Simulation summary

PBEsol predicts that the band of the antisymmetric Hf-O stretch of O bonded to four Hf (mixed with the Hf-O stretch of OH bonded to two Hf; one mode per cell) at the reacting site after the step O-HfCl3* + H2O → O-HfCl2(OH)* + HCl (earlier: HfCl4 binds at O-H and loses Cl as HCl) on hydroxylated ($\bar{1}$11) face of monoclinic-phase HfO$_2$ with singly coordinated OH at 2.3 nm⁻² and bridging OH at 2.3 nm⁻² (1.3 nm² per periodic cell) (remark: the product may have lower forms) has a mean length of the stretching bonds of 2.235 Å.